Simulation summary

r²SCAN ΔSCF on r²SCAN+rVV10 geometries gives a C atom (in C9H17N2O3Zr; bonded to 2 H, N and O) of the adsorbed product of the step O-Zr(C5H5)(NMe2)2* + O3 → O-Zr(C5H5)(NMe2)(NMeCH2-OOOH)* (earlier: ZrCp(NMe2)3 binds at O-H and loses NMe2 as HNMe2) on α-cristobalite SiO<sub>2</sub>(101) surface with 4.9 single silanol groups per nm² (adsorbate coverage of 0.61 per nm²) (remark: not checked against measurements; the product may have lower forms) a final-state (screening) part of the C 1s shift (relative to C bonded to 3 H and N in gaseous ZrCp(NMe2)3) of -0.72 eV.